Computed values

When Ga₂Ti [I4₁/amd, no. 141] is calculated with DFT-r2SCAN, the average interband dielectric loss factor ε″ over the 800–2500 nm band is 37.